First-principles data

Formula; Space group; Functional; Largest shear thickness coupling k2 [%]; Largest clamped film e31f [C/m²]; Largest harvesting figure [GPa]
ZnTi(SO₄)₃; R3c, no. 161; DFT-r2SCAN; 0.8; 0.27; 0.65
ZnAlAsSe; R3m, no. 160; DFT-r2SCAN; 0.1; 0.07; 0.1
Ti₂Ru₃As₂; R3m, no. 160; DFT-r2SCAN; 0.6; 0.79; 1.3
AgBi5Se8; F-43m; r2SCAN+rVV10 and r2SCAN; 0.0; 0.02; 0
CuGaI₄; I4̄, no. 82; r2SCAN+rVV10 and r2SCAN; 0.3; 0.07; 0.08
Ca₄Al₆O₁₃; I4̄3m, no. 217; DFT-r2SCAN; 4.8; 0.39; 2.7
InCrSbO₆; P4₂nm, no. 102; r2SCAN+U and HSE06; 2.5; 0.93; 3.7
SrAl₂Sb₂O₇; R32, no. 155; DFT-r2SCAN; 1.3; 0.28; 1.0
ordered GeSe₀.₅S₀.₅; R3m, no. 160; r2SCAN+rVV10 and r2SCAN; 36.9; 1.29; 16.2
La₃Ga₅ZrO₁₄; P321, no. 150; DFT-r2SCAN; 0.7; 0.44; 1.1
KIO2F2; Pca21; DFT-r2SCAN; 5.8; 0.21; 0.77
Sb2O2(SO4); P21212; r2SCAN+rVV10 and r2SCAN; 2.6; 0.27; 1.3